Simulation summary

We ran r²SCAN+rVV10 on the band of the antisymmetric deformation of CH3 bonded to Si (10 modes per cell) at the reacting site after the step O-H* + SiMe3(NMe2) → O-SiMe3* + HNMe2 on α-cristobalite SiO2(101) with a trimethylsiloxy grafting density of 2.4 nm⁻² and 2.4 OH groups per nm² (simulation cell of 1.6 nm²) (remark: such values missed their lab check in r2SCAN+rVV10; one of several forms of this termination; the product may have lower forms) and found that its lowest harmonic normal-mode frequency within the band is 1425 cm⁻¹, its harmonic frequency ω of the band's highest-frequency mode is 1462 cm⁻¹, its harmonic wavenumber for polarization perpendicular to the surface is 1452 cm⁻¹ and its infrared absorption wavenumber (harmonic approx., in-plane field) is 1442 cm⁻¹.